Simulation summary

According to PET-OMat-S (machine-learned potential), monoclinic Ag$_{2}$B$_{2}$Te$_{2}$SSe [#5] has a ΔH$_{f}$ of 0.0 eV per atom. At the r2SCAN+D3(BJ) level, PNO2F6 [C2/m] shows a ΔH$_{f}$ of -2.0 eV per atom. At the vdW-DF-cx level, rhombohedral Al$_{3}$In$_{4}$P$_{2}$Sb$_{5}$ [#160] (remark: doubtful: it includes the strain energy of another functional's geometry) shows a ΔH$_{f}$ of -0.1 eV per atom. According to LAK, tetragonal SnTiSr$_{2}$O$_{6}$ [#87] (remark: doubtful: it includes the strain energy of another functional's geometry) has a ΔH$_{f}$ of -3.0 eV per atom. At the r2SCAN level, monoclinic ZrHf$_{3}$Y$_{4}$P$_{4}$ [#12] shows a ΔH$_{f}$ of -1.1 eV per atom. At the mBEEF level, CsB3S5 [P1] shows a ΔH$_{f}$ of -0.8 eV per atom. At the r2SCAN level, Pd4S [P-421c] shows a ΔH$_{f}$ of -0.2 eV per atom. In the lab, Pd4S (P-421c) shows a formation enthalpy of -67 kJ/mol (298 K). At the LDA level, tetragonal SnCd$_{2}$SiP$_{4}$ [#82] (remark: doubtful: it includes the strain energy of another functional's geometry) shows a ΔH$_{f}$ of -0.1 eV per atom.